Computed values

Calculations on Rh(CH2CHCH2)3 adsorbed on the Rh(111) surface precovered with 5.1 × 10^14 H atoms/cm² (A = 1.57 nm²) with rev-vdW-DF2 (remark: this method missed its lab check on clean surfaces; it may split as it lands) yield a weakening of adsorption relative to the clean surface (positive if weaker) of 0.07 eV.

With RPBE//rev-vdW-DF2, we obtain for Si2H6/CoSi2(111) (Si-terminated) with 4.0 Cp/nm² preadsorbed (A = 1.49 nm²) (remark: the same calculation in rev-vdW-DF2 missed its lab check on clean surfaces; the layer has a lower arrangement that the search missed; the clean surface's cell may differ in width) a weakening of adsorption relative to the clean surface (positive if weaker) of 0.07 eV.

Calculations on CH3 adsorbed on Ru(0001) precovered with 1.9 (MeCp) per nm² (1.59 nm² cell) with rev-vdW-DF2 (remark: this method missed its lab check on clean surfaces; the clean surface's cell may differ in width) yield a weakening of adsorption relative to the clean surface (positive if weaker) of 0.18 eV.

Calculations on HCOOH adsorbed on Mo(110) precovered with 2.3 (EtCp) per nm² (1.75 nm² cell) with rev-vdW-DF2 (remark: this method missed its lab check on clean surfaces; the clean surface's cell may differ in width) yield a weakening of adsorption relative to the clean surface (positive if weaker) of 0.21 eV.

Calculations on O2 adsorbed on an Ir(111) slab already carrying 2.5 Me-amd per nm² (1.61 nm² cell, Me-amd: N,N'-dimethylacetamidinate) with r2SCAN+rVV10//rev-vdW-DF2 (remark: the same calculation in rev-vdW-DF2 missed its lab check on clean surfaces; an adsorbed state may be short-lived; the clean surface's cell may differ in width) yield a weakening of adsorption relative to the clean surface (positive if weaker) of -0.32 eV.

Calculations on CH3/CoSi(100) (Co/Si termination, acac precoverage 2.6 × 10¹⁴ cm⁻²) (1.56 nm² cell, acac: acetylacetonate) with rev-vdW-DF2 (remark: this method missed its lab check on clean surfaces; the clean surface's cell may differ in width) yield a weakening of adsorption relative to the clean surface (positive if weaker) of 0.70 eV.

With RPBE//rev-vdW-DF2, we obtain for IrF6 adsorbed on Si-terminated IrSi(011) (axes b < a < c) precovered with 7.6 CH3 per nm² (A = 1.57 nm²) (remark: the same calculation in rev-vdW-DF2 missed its lab check on clean surfaces; the layer rearranges into a higher form than its reference, and a lower one may exist; it may split as it lands) a weakening of adsorption relative to the clean surface (positive if weaker) of 2.56 eV.

Calculations on SiH3Cl adsorbed on Si-terminated NbSi2(10-12) precovered with 13.7 Si per nm² (1.53 nm² cell) with optB88-vdW//rev-vdW-DF2 (remark: the same calculation in rev-vdW-DF2 missed its lab check on clean surfaces; an adsorbed state may be short-lived; the layer has a lower arrangement that the search missed; it binds differently on the clean surface) yield a weakening of adsorption relative to the clean surface (positive if weaker) of 0.37 eV.